DFT results

When Ba substituting for K in K2LiCrF6 (space group Fm-3m) (1 in 8) is calculated with PBEsol, the total magnetization of the cell is 13 Bohr magnetons and the largest atomic spin magnetic moment is 3.002 Bohr magnetons.
We ran r²SCAN on the (1 0 0) surface of Cs₃ReO₄ (space group I4̄2m) (10.1 Å film) and found that its EA is 2.0 eV.
When the (1 1 1) surface of IrRh₃ (space group Pm3̄m) (6.6 Å film) is calculated with PET-MAD-S 1.6 (machine-learned potential), the E_surf is 2.3 J m⁻².
When MnNi6Cd (space group P4/mmm) is calculated with PBEsol, the average DOS within approximately ±0.4 eV of the Fermi level is 1.293 states/eV per atom, the DOS spin polarization near EF is -8.44 % and the largest atomic spin magnetic moment is 3.007 Bohr magnetons.
We ran revTPSS on Cu substituting for Ge in Sc3CoGa3Ge2 (space group P31m) (1 in 6) and found that its average DOS within approximately ±0.4 eV of the Fermi level is 0.353 states/eV per atom.
When the neutral Li interstitial (Liᵢ) in double perovskite Sr₂CoNbO₆ (space group Fm3̄m) (40-atom cell, from the pure elements) is calculated with r²SCAN (remark: doubtful: the cells may be in different spin or electronic states, so their differences needn't come from the stated change), the defect formation enthalpy ΔHf is 2.8 eV.
When Ba substituting for La in Mg10LaPd2 (space group Fmmm) (1 in 4) is calculated with PBEsol, the average DOS within approximately ±0.4 eV of the Fermi level is 0.518 states/eV per atom.
When Ca₃Cu₃AsPSb (space group P6̄2c) is calculated with r²SCAN, the D_calc is 5.134 g/cm³, the average nearest-neighbor distance is 2.703 angstrom, the lattice parameter along the a axis is 6.875 angstrom, the c is 8.511 angstrom, the mean As–neighbor distance (9 nearest neighbors) is 2.849 angstrom and the mean P–neighbor distance (9 nearest neighbors) is 2.798 angstrom.